r2SCAN+rVV10 gives the reaction SiHCl3(g) → SiCl3* + H* (dissociative adsorption) at the two atoms of the upper terrace's last dimer (bare Si and bare Si) on Si(001)-(2×1) with SB steps having rebonded edges and H passivation away from the reaction site (surface cell area 4.73 nm²) a d(Si–Si) at the TS (bond formed) of 3.13 Å, a R(H-Si) in the transition-state geometry, new bond of 1.73 Å, a R(Si-H) in the transition-state geometry, bond broken of 1.56 Å and a lower bound on the imaginary frequency of the transition state of 129 cm-1.